Computed values

crystal & space group & case & method & remark & result \\
\hline
Ga$_{2}$Mn$_{2}$Si & - & thin (0001)-oriented layer, around 10 Å in thickness, indices relative to the ordered structure's axes & DFT-PBEsol & - & magnetization M 0.77 μB/atom \\
SrY2Te4 & Cmcm & (110) surface, 8.3 Å film & DFT-r2SCAN & - & surface energy γ 0.47 J/m² \\
ordered PbS$_{0.25}$Se$_{0.75}$ & Imm2 & Sb-for-Pb substitution (SbPb) (site 2 of 3), 1-in-16 replacement & DFT (LDA) & doubtful & ΔE$_{sub}$ 1.11 eV \\
IrCs$_{4}$SO$_{3}$ & Cm & - & DFT-r2SCAN & - & G$_{H}$ 8.62 GPa; E$_{Hill}$ 22.83 GPa; highest zone-center phonon frequency of the computed cell 778.7 1/cm; largest local magnetic moment (spin contribution) 0.437 Bohr magnetons; Poisson's ratio from the Hill-averaged bulk and shear moduli 0.324; longitudinal wave speed c$_{L}$ in a polycrystal 2.547 km/s \\
SnRb$_{2}$Te$_{5}$ & Fmmm & I-for-Te substitution (ITe) (6-fold site), 1-in-20 replacement & DFT-r2SCAN & doubtful: the k-mesh, or the interpolation on it, may be too coarse & length of lattice vector a 12.24 Å; b 12.74 Å \\
Ag$_{4}$Mg$_{6}$Ba & P-6m2 & - & DFT-r2SCAN & - & electronic density of states near the Fermi level (within about 0.4 eV) 0.515 states/eV per atom \\
Sc4Ag2InAl & R-3m & neutral In-on-Ag antisite, 32-atom cell & DFT-HSE06 & - & electronic density of states near the Fermi level (within about 0.4 eV) 0.499 states/eV per atom \\
In7P2As2Sb3 & I-4m2 & S substituting for Sb (site 1 of 2), 1 in 6 & vdW-DF2 & - & ΔE$_{sub}$ -0.74 eV \\
FeGdC$_{2}$ & Amm2 & - & DFT-PBEsol & doubtful & magnetization M 1.54 μB/atom \\
Bi$_{2}$Si$_{3}$O$_{9}$ & P6$_{3}$/m & - & DFT-HSE06 & - & calculated maximum gap around the Fermi energy 5.084 eV; calculated electronic gap between occupied and empty levels 5.084 eV \\
RuCoAl & Cmcm & (001) surface, 8.5 Å film & DFT-PBEsol & - & surface energy γ 2.08 J/m² \\
GaCo$_{2}$W & P4/mmm & neutral Co antisite on the W site (CoW), 32-atom host supercell & DFT-PBEsol & - & electronic density of states near the Fermi level (within about 0.4 eV) 0.744 states/eV per atom \\
CdAl$_{5}$Co$_{6}$Si$_{3}$ & P31m & distant dopant pair & r2SCAN+rVV10 & - & electronic density of states near the Fermi level (within about 0.4 eV) 0.598 states/eV per atom \\
A15 Nb$_{3}$Te & - & Li-for-Nb substitution (LiNb), 8.33% Li-doped & DFT-r2SCAN & - & electronic density of states near the Fermi level (within about 0.4 eV) 0.557 states/eV per atom \\
SnPdAuAg (110) & F-43m & slab thickness = 18.4 Å & DFT-HSE06 & - & calculated bandgap 0.00 eV \\
MgYAg6 & C2/m & neutral Y vacancy, 32-atom cell & DFT-r2SCAN & - & mean outward relaxation of the nearest neighbours around the defect -0.121 Å; largest host-atom relaxation distance 0.207 Å \\